First-principles data

crystal; symmetry; method; shear modulus of elasticity [GPa]; elastic modulus [GPa]
La2Rh3Ga9; Cmcm; r²SCAN; 63; 160
TbInF4; Cm, No. 8; r²SCAN; 19; 48
Sc2PdAu3; P4mm; r²SCAN; 50; 132
Y2S3; Fddd, No. 70; r2SCAN+rVV10; 33; 82
ScNb3N4; Pm-3m, No. 221; r²SCAN; 158; 403
CaBe2Ge2; P4/nmm, No. 129; r²SCAN; 57; 139
Cr8AlSi3B8; Immm; PBEsol; 171; 425
Ir4Pd4Ge; I4/mmm, No. 139; r²SCAN; 82; 221
LaCuO2; Pa-3; r2SCAN+U; 38; 100
KNa2PO4; Pna21, No. 33; r²SCAN; 21; 54.8
BeGaAsTe; Pmn21, No. 31; r2SCAN+rVV10; 33; 76
NbGaAl4; P6322, No. 182; r²SCAN; 29; 81
GaP2; Cmc21, No. 36; r²SCAN; 17; 44
Li2Y2MgHfZr3N8; P3m1, No. 156; PBEsol; 137; 329
TlAlSiO4; R3c; r²SCAN; 26; 61
Si8C8H3; P63, No. 173; r²SCAN; 128; 299
YScO2S; P3m1; r²SCAN; 71; 181
CuPO3; P212121, No. 19; r²SCAN; 9; 22
Ag2In2Te3S; C2, No. 5; r2SCAN+rVV10; 14; 37
GaO; Aea2, No. 41; r²SCAN; 49; 126
ScMnPd2; P4/mmm; r²SCAN; 37; 101
MgBe2O3; Cmc21, No. 36; r²SCAN; 105; 265
Rb3Ca2W2O8(AsO4); C2/c; r²SCAN; 25; 62
LaFe6Pt2TlSb24; R-3, No. 148; r²SCAN; 66; 160